DFT results

* Pd5Au4In [P4/mmm]: r2SCAN volume per atom 16 A^3/atom
* triclinic manganese palladium oxide MnPdO6 [P1, no. 1]: r²SCAN+rVV10 volume per atom 11 A^3/atom
* tetragonal LaAuBi2 intermetallic [P4/nmm, no. 129]: r²SCAN+rVV10 volume per atom 28 A^3/atom
* monoclinic magnesium zirconium tantalum nitride Mg3Zr2TaN6 [C2/m, no. 12]: r2SCAN volume per atom 11 A^3/atom
* tetragonal Hf2NbCo intermetallic [P4/mmm, no. 123]: r2SCAN volume per atom 18 A^3/atom
* tetragonal Sc4HfCo5 intermetallic [P4/mmm, no. 123]: r2SCAN volume per atom 16 A^3/atom
* TiZn7 [R-3m]: r2SCAN volume per atom 15 A^3/atom
* orthorhombic VGe2 (vanadium digermanide) [Fddd, no. 70]: r2SCAN volume per atom 15 A^3/atom